Calculated properties

Within r²SCAN+rVV10, threefold-coordinated Si atom bonded to two Si and one O, close to the HfO₂/Si(001) interface (0.6 Å into the Si from interface 2, the lower (001) face of Si against HfO2, total charge 0, reaction: Si• + HF → Si-F + H) (remark: one path at one site in one model; not checked against measurements) is found to have a reaction energy at infinite separation of reactants and products of -0.40 eV.

CH₃OH/Mo(321) with 1.2 preadsorbed C6H5C2H5 per nm² (1.67 nm² cell, PhEt: ethylbenzene) was studied in rev-vdW-DF2, where its smallest bond length between O of the adsorbate and Mo of the surface equals 2.27 angstrom, its carbon–hydrogen bond length in the adsorbate equals 1.10 angstrom, its carbon–oxygen bond length in the adsorbate equals 1.45 angstrom and its oxygen–hydrogen bond length in the adsorbate equals 1.00 angstrom.

An O atom (of a hydroxyl; neighbours In at 2.25 Å (which has 6 O), In at 2.29 Å (6 O), In at 2.30 Å (6 O); H at 0.983 Å; 0.98 Å from the defect) at interstitial H (charge +1; as a hydroxyl; nearest metals Zn at 2.4 Å, In at 2.5 Å, In at 2.6 Å, In at 2.7 Å and Zn at 2.8 Å) in amorphous In-Zn mixed oxide with a molar In-to-Zn ratio of 2:1 was studied in LAK on r²SCAN geometries (remark: such values missed their lab check; a learned potential made the glass), where its NQCC C_Q for ¹⁷O equals -5.51 MHz and its quadrupole asymmetry parameter η equals 0.49.

The band of the rock of CH3 bonded to C (mixed with the C-C stretch of CH3 bonded to C; 2 modes per cell) at the reacting site before the step O-Ru(EtCp)* + N2H4 → O-Ru(NHNH2)* + EtCpH (earlier: Ru(EtCp)(dmpd) binds at O-H and loses dmpd as Hdmpd; dmpd = 2,4-dimethylpentadienyl) on α-cristobalite SiO₂(101) surface with 4.9 single silanol groups per nm² (lateral cell size 1.6 nm²) was studied in r²SCAN+rVV10, where its relative contribution of the named vibration to the band equals 37 %.

An ordered monolayer of the carboxylic acid C7H6O2 (R-COOH → RCOO* + ½ H2, R = phenyl) on clean TiC(100) (Γ = 3.57 molecules nm⁻², 1/cell) was studied in r²SCAN+rVV10 on rev-vdW-DF2 geometries (remark: this kind of calculation missed its lab check; such changes were mostly too negative), where its work function change upon coating equals -0.76 eV.

The band of the wag of NH2 bonded to Mo (one mode per cell) at the reacting site after the step N-MoCl4* + NH3 → N-MoCl3(NH2)* + HCl (earlier: MoCl5 binds at N-H and loses Cl as HCl; one surface proton had also moved) on β-Si3N4(0001) with 6.0 NH2 and 6.0 NH per nm² (1.5 nm² cell) was studied in DFT (PBEsol) (remark: such values missed their lab check in r2SCAN+rVV10; the product may have lower forms; less sure, as it couples to atoms that were held), where its ν̃_harm equals 503 1/cm.

the reaction Ir(acac)(CO)2* + O* → Ir(CO)2* + CH3C(O)2CHC(CH3)O* on Ir(100) (acac: acetylacetonate) was studied in harmonic transition-state theory on r²SCAN+rVV10//rev-vdW-DF2 (remark: the same calculation in rev-vdW-DF2 missed its lab check on barriers; only an estimate, as no saddle converged), where its log10 of the forward rate constant in s⁻¹ at 200 °C, per site at unit coverages equals 3.9, its log10 of the forward rate constant in s⁻¹ at 300 °C, per site at unit coverages equals 5.7, its log10 of the forward rate constant in s⁻¹ at 400 °C, per site at unit coverages equals 6.9 and its log10 of the reverse rate constant in s⁻¹ at 300 °C, per site at unit coverages equals 4.0.

the SiF₄ adsorption complex on clean Ta(110) (adsorbed without dissociation, 0.81/nm²) was studied in rev-vdW-DF2 (remark: at best metastable, as a reacted form is lower in r2SCAN+rVV10), where its shortest F_ads–Ta_surf bond distance equals 2.18 angstrom.

The P_N-v_Ga complex in gallium(III) nitride (net magnetization 1 μB (q = 0), 0 μB (q = -1)) was studied in DFT (r2SCAN) (remark: the same atoms are lower as another defect; it has rearranged away from the named sites; one charge would lose its carrier to a band; this method missed its lab check), where its ε(0/-) − Ev equals 2.69 eV and its Ec − ε(0/-) equals -0.33 eV.

Interstitial W in zinc-blende GaAs (space group F-43m) (charge +1, spin 1/2, about C3v symmetry, nucleus: Ga with 4 As at 2.37 to 2.48 Å and 1 W at 2.74 Å, 2.74 Å from the atom with the most spin) was studied in hybrid DFT (HSE06), where its spin density integrated over the atom's Voronoi cell equals 0.018 electrons, its spin-up minus spin-down s occupation in the atom's PAW sphere equals -0.008 electrons, its p-orbital spin population in the atom's PAW sphere equals -0.015 electrons and its d-orbital spin population in the atom's PAW sphere equals 0.032 electrons.

The reaction Si-C + CH3OH → Si-OCH3 + H-C of one molecule with one Si-C bond in amorphous hydrogenated silicon carbide (a-SiC:H) containing 42 at.% hydrogen (Si₄₀C₄₄H₆₀ model) (at one 1.88 Å bond picked as typical, with the attacked Si bonded to 3 C and 1 Si, and the leaving C to 2 H and 2 Si at angles of 101°, 113° and 116° to the bond, with the molecule beside it, before it reacts) was studied in r²SCAN+rVV10 (remark: the glass is a bond-switching model), where its distance between the attacked Si and the leaving C equals 1.88 angstrom, its distance from the molecule-derived O to the attacked Si site equals 5.40 angstrom, its distance between the O of the molecule and the transferred H equals 0.97 angstrom and its distance between the leaving C and the transferred H equals 5.65 angstrom.

a lone F ad-atom on Rh(111) was studied in r²SCAN+rVV10 (remark: this method missed its lab check on barriers; the slab's magnetism may be an artefact), where its adatom migration barrier for hopping in the most favorable direction equals 0.157 eV.

One Ne atom in amorphous TiSi2O6 (at one cell's bottleneck, in a ring of 3 Ti, 4 Si and 7 O atoms, centred 2.04 Å from the nearest atom of the undisturbed glass, closest contact Ne to O 2.32 Å) was studied in r²SCAN+rVV10 (remark: a learned potential made the glass), where its length of the activated jump equals 4.9 angstrom, its maximum net displacement of a glass atom in the jump over the barrier equals 0.0 angstrom, its Em of that single hop from its higher-energy site (coarser settings) equals 0.51 eV and its single-hop migration barrier from the deeper site (coarser settings) equals 0.52 eV.

The Al_Hf-La_Hf complex in monoclinic hafnium dioxide (space group No. 14) (charge -1, spin 1/2, about C1 symmetry, nucleus: Hf with 7 O at 2.02 to 2.32 Å, 2.13 Å from the atom with the most spin) was studied in DD-PBE0 on HSE06 geometries (remark: this charge is never the stable one; the isotropic part lacks core polarization), where its Hf-177 isotropic HFCC equals -22.6 MHz and its dipolar ¹⁷⁷Hf hyperfine coupling constant T (A∥ = a_iso + 2T) equals -0.70 MHz.

Within r²SCAN+rVV10, an intact Si-N bond near the Si₂N₂O/Si interface on the (001) face (2.2 Å into the amorphous Si2N2O from interface 1, total charge 0, reaction: Si-N + H2 → Si-H + H-N) (remark: one path at one site in one model; the top is that of the reactants' approach, before the bond breaks; not checked against measurements) is found to have an Ea,fwd of 0.84 eV and an activation energy of the reverse reaction of 1.67 eV.

The point defect Fe_Si in zirconium orthosilicate (space group No. 141) was studied in hybrid DFT (HSE06) (remark: less sure for a partly filled d or f shell; a charge may not be stable; the host's gap may be too narrow; this method missed its lab check), where its ε(2+/+) − Ev equals 0.17 eV and its Ec − ε(2+/+) equals 6.29 eV.